Computed values

With r²SCAN+SOC, we obtain for the Ru₂CuAl₃(100) surface in P4/nmm (8.5 Å film) a density of states within about 0.2 eV of the Fermi energy of 0.466 states/eV per atom.
With r2SCAN meta-GGA, we obtain for Heusler DyAg₂In a density of states within about 0.2 eV of the Fermi energy of 2.162 states/eV per atom, a mean Fermi velocity ⟨vF⟩ of 1.430 10⁵ m/s, a spin polarization near the Fermi level of -83.21 % and a highest spin magnetic moment among all atomic sites of 4.653 μB.
Calculations on the Ca₃Ag₂(101) surface in P4/mbm (11.4 Å film) with DFT-LDA yield a density of states within about 0.2 eV of the Fermi energy of 0.703 states/eV per atom.
With r2SCAN meta-GGA, we obtain for the La₂PdAs(110) surface in Cmcm (8.1 Å film) a density of states within about 0.2 eV of the Fermi energy of 0.739 states/eV per atom.
Calculations on Ta₄FeCo in I422 with HISS yield a density of states within about 0.2 eV of the Fermi energy of 0.592 states/eV per atom.
Calculations on a thin (100)-oriented layer of Fe₅Pt₅Pd₂ (about 12 Å thick (on the ordered crystal's own axes), with Co for the outermost Fe) with HSE06 hybrid DFT yield a density of states within about 0.2 eV of the Fermi energy of 0.381 states/eV per atom, a spin polarization near the Fermi level of -27.00 % and a highest spin magnetic moment among all atomic sites of 3.630 μB.
Calculations on the FeCoNi₃(11-20) surface in R3m (8.6 Å film) with r2SCAN meta-GGA yield a density of states within about 0.2 eV of the Fermi energy of 0.932 states/eV per atom, a spin polarization near the Fermi level of -69.82 % and a highest spin magnetic moment among all atomic sites of 3.245 μB.
With r²SCAN+rVV10+SOC, we obtain for the Ca₂Pd₆Sb₃(10-10) surface in P-62m (19.7 Å film) (remark: doubtful) a density of states within about 0.2 eV of the Fermi energy of 0.352 states/eV per atom.
Calculations on the (10-10) surface of YGa3Al2 in P-3m1 (3.9 Å film) with DFT (PBEsol) (remark: doubtful) yield a density of states within about 0.2 eV of the Fermi energy of 0.408 states/eV per atom.
Calculations on the tetragonal CePdAl₃(100) surface (10.6 Å film) with r2SCAN meta-GGA yield a density of states within about 0.2 eV of the Fermi energy of 1.568 states/eV per atom.
Calculations on Zr₃Ta₂AlC₂ in P3m1 with DFT-LDA yield a density of states within about 0.2 eV of the Fermi energy of 0.659 states/eV per atom.
With HSE06 hybrid DFT, we obtain for the La₅RuSe₄(100) surface in I4/m (9.5 Å film) a density of states within about 0.2 eV of the Fermi energy of 0.426 states/eV per atom.
With HSE06 hybrid DFT, we obtain for the (0001) surface of D024 ZrPt3 in P63/mmc (20.8 Å film) a density of states within about 0.2 eV of the Fermi energy of 0.150 states/eV per atom.
With r2SCAN meta-GGA, we obtain for the (110) surface of ScHfRhCo in F-43m (4.5 Å film) a density of states within about 0.2 eV of the Fermi energy of 0.822 states/eV per atom, a spin polarization near the Fermi level of -34.35 % and a highest spin magnetic moment among all atomic sites of 1.292 μB.
Calculations on the NbV₅W₄(101) surface in P4/mmm (12.0 Å film) with r2SCAN meta-GGA yield a density of states within about 0.2 eV of the Fermi energy of 0.890 states/eV per atom.
With HSE06 hybrid DFT, we obtain for the Pd₂InSb(010) surface in P2₁/c (9.4 Å film) (remark: doubtful) a density of states within about 0.2 eV of the Fermi energy of 0.402 states/eV per atom.
Calculations on the YPdZn(10-10) surface in P-62m (18.7 Å film) with vdW-DF3-opt2 yield a density of states within about 0.2 eV of the Fermi energy of 0.728 states/eV per atom.
Calculations on the WRhPtNi(100) surface in I-4m2 (3.8 Å film) with HSE06 hybrid DFT yield a density of states within about 0.2 eV of the Fermi energy of 0.736 states/eV per atom.
Calculations on the FePtCu₂(100) surface in I-4m2 (7.4 Å film) with HSE03 yield a density of states within about 0.2 eV of the Fermi energy of 0.293 states/eV per atom, a spin polarization near the Fermi level of -12.65 % and a highest spin magnetic moment among all atomic sites of 3.524 μB.
Calculations on the LuZnSn₂(100) surface in P4/nmm (6.4 Å film) with vdW-DF2 yield a density of states within about 0.2 eV of the Fermi energy of 0.644 states/eV per atom.
Calculations on a two-dimensional structure of ScGeTe₄ in Cmc2₁ (2 layers) with r²SCAN+rVV10 yield a density of states within about 0.2 eV of the Fermi energy of 0.352 states/eV per atom.
Calculations on the WMo₂Ru₃(11-20) surface in P-6m2 (6.9 Å film) with DFT (PBEsol) yield a density of states within about 0.2 eV of the Fermi energy of 1.154 states/eV per atom.
Calculations on the (101) surface of Rh3Si in I4/mcm (6.5 Å film) with rev-vdW-DF2 yield a density of states within about 0.2 eV of the Fermi energy of 1.069 states/eV per atom.
With DFT-LDA, we obtain for AuCu2InSn4 in P-3m1 a density of states within about 0.2 eV of the Fermi energy of 0.432 states/eV per atom.